Computed values

| Compound | Symmetry | System | Theory | Remark | Result |
|---|---|---|---|---|---|
| Co2FeAl | Fm-3m | Ru replacing Co (Ru_Co), Ru doping level: 25% | HSE06 hybrid DFT | doubtful: the cells may be in different spin or electronic states, so their differences needn't come from the stated change | density of states within about 0.4 eV of the Fermi level 0.327 states/eV per atom; spin polarisation near the Fermi level -27.60 %; net spin moment of the cell 10.15 μB; largest spin moment on one atom 3.306 μB |
| Al7P6As | Imm2 | Mg replacing Al (Mg_Al) (site 1 of 4), substituted fraction x = 1/14 | DFT (PBEsol) | - | substitution energy 1.23 eV |
| Mg3PdGa2Al3 | P31m | neutral Al vacancy, 27-atom cell, from the pure elements | rSCAN | doubtful: it includes the strain energy of another functional's geometry | formation energy 1.52 eV |
| Ti4Pt4GeSi3 | I-42m | Sb replacing Si (Sb_Si) (site 2 of 2), substituted fraction x = 1/6 | HSE06 hybrid DFT | doubtful: it includes the strain energy of another functional's geometry | substitution energy 1.52 eV |
| CrMn2Si | Fm-3m | - | HSE06 hybrid DFT | - | density of states within about 0.4 eV of the Fermi level 0.268 states/eV per atom |
| BaAu8Cu4 | C2/m | In replacing Au (In_Au) (14-fold site), substituted fraction x = 1/16 | r2SCAN meta-GGA | - | substitution energy -0.13 eV |
| ScTa4Fe5 | P4/mmm | (110) surface, 4.3 Å thick layer | DFT (PBEsol) | - | density of states within about 0.2 eV of the Fermi level 1.104 states/eV per atom; spin polarisation near the Fermi level -12.42 %; largest spin moment on one atom 0.489 μB |
| MgZrRh | Pnma | Cu replacing Rh (Cu_Rh), substituted fraction x = 1/8 | MACE-MPA-0 (machine-learned potential) | - | substitution energy 1.28 eV |